DFT results

| compound | space group | system | functional | remark | surface energy [J m⁻²] | measured |
|---|---|---|---|---|---|---|
| K1 N2 Ta1(110) surface | I-42d | 6.1 Å slab | r²SCAN+rVV10 | - | 2.0 | - |
| TiZnGa | P63/mmc | (11-20) surface, 8.4 Å film | PET-MAD-S 1.6 (machine-learned potential) | - | 1.5 | - |
| Li2ZrF6 | P-31m | (11-20) surface, 10.0 Å film | HSE | - | 0.7 | - |
| Cu2Ge3O8 | C2/m | (100) surface, 14.4 Å film | r²SCAN+D3(BJ) | not the ground state; doubtful: it includes the strain energy of another functional's geometry | 0.8 | - |
| Au4 Y1(100) surface | C2/m | 10.0 Å slab | r²SCAN | - | 1.3 | - |
| cesium hexafluorobromate (CsBrF$_6$) | R-3m | (11-20) surface, 5.8 Å slab | GGA-PBEsol | - | 0.1 | - |
| Cd1 N2 Si1(110) surface | I-42d | 16.9 Å slab | PET-OMAD-S (machine-learned potential) | - | 1.9 | - |
| Ga1 Ni1 V4(010) surface | Cmmm | 6.2 Å slab | HSE12 | doubtful: it includes the strain energy of another functional's geometry | 3.9 | - |
| Cu1 Ni2 Sn4(10-11) surface | R-3m | 10.7 Å slab | r²SCAN | - | 0.9 | - |
| Co5 Cu1 Ni1(11-20) surface | R3m | 4.9 Å slab | EAM (force field) | - | 2.2 | - |
| Ba2 Ir1 Ni1 Zn6(10-10) surface | R-3m | 7.6 Å slab | HISS | doubtful: it includes the strain energy of another functional's geometry | 1.0 | - |
| Ge1 Mn1 Pr1(100) surface | P4/nmm | 8.0 Å slab | GGA-PBEsol | - | 1.1 | - |
| As1 Cu1 Zn1(11-20) surface | P6$_3$mc | 8.2 Å slab | GGA-PBEsol | - | 0.8 | - |
| ZrO2 | C2/m | (001) surface, 13.0 Å film | SevenNet-0+D3(BJ) (machine-learned potential) | - | 1.3 | ZrO2 (amorphous): mean surface energy 0.5 J/m² (surface in air, drop solution calorimetry) |
| Co5 Fe2 Ni2 Si1(110) surface | P4/mmm | 5.2 Å slab | PET-OMat-S (machine-learned potential) | - | 2.3 | - |
| Al2 As4 B1 In1(11-20) surface | R3m | 3.9 Å slab | DFT-LDA | doubtful: it includes the strain energy of another functional's geometry | 0.5 | - |
| CrB-type niobium monoboride(100) surface | Cmcm | 9.8 Å slab | GGA-PBEsol | - | 4.2 | - |
| Ge1 Mn2 Se4(101) surface | I-42m | 10.1 Å slab | SevenNet-0 (machine-learned potential) | not the ground state | 0.3 | - |
| Ca1 Ga2 Sn1(100) surface | Pnma | 10.7 Å slab | r²SCAN+D3(BJ) | - | 0.8 | - |
| S1 Zr2(11-20) surface | P-3m1 | 10.6 Å slab | r²SCAN | - | 1.8 | - |
| Al5 Ni3 Pt2(110) surface | P4/mmm | 6.3 Å slab | HISS | doubtful: it includes the strain energy of another functional's geometry | 1.6 | - |
| Hf1 Mn1 Sb2(10-10) surface | P-3m1 | 10.3 Å slab | PET-OMat-S (machine-learned potential) | - | 0.9 | - |
| neptunium dodecaboride (NpB$_{12}$) | Fm-3m | (001) surface, 3.7 Å slab | CHGNet 0.3.0 (machine-learned potential) | - | 2.5 | - |
| Cl2 Cu1 Li4 N1(100) surface | Immm | 9.0 Å slab | PBEsol+U | doubtful: it includes the strain energy of another functional's geometry | 0.9 | - |